Task: estimate the SOGGA result for a tin substitutional on indium in tetragonal LaScIn (P4/nmm) (1 out of 8) (remark: doubtful: it includes the strain energy of another functional's geometry).
Answer: substitutional energy -1.01 eV